{"formula": "Al2Hf4CN", "sg": "P-3m1", "xc": "DFT (r2SCAN)", "absorptive part of the interband relative permittivity at 3 eV": 17, "absorptive part of the interband relative permittivity at 5 eV": 8.1}
{"formula": "KRhP (potassium rhodium phosphide)", "sg": "P4/nmm", "xc": "r²SCAN+rVV10", "absorptive part of the interband relative permittivity at 3 eV": 6.6, "absorptive part of the interband relative permittivity at 5 eV": 2.7}
{"formula": "Pt5Sn2 intermetallic", "sg": "P4/mmm", "xc": "DFT (r2SCAN)", "absorptive part of the interband relative permittivity at 3 eV": 14, "absorptive part of the interband relative permittivity at 5 eV": 7.0}
{"formula": "Ru2VIn intermetallic", "sg": "P4/mmm", "xc": "DFT (r2SCAN)", "absorptive part of the interband relative permittivity at 0.5 eV": 16, "absorptive part of the interband relative permittivity at 0.75 eV": 19, "absorptive part of the interband relative permittivity at 1 eV": 30, "absorptive part of the interband relative permittivity at 1.25 eV": 28, "absorptive part of the interband relative permittivity at 1.5 eV": 33, "absorptive part of the interband relative permittivity at 2 eV": 36}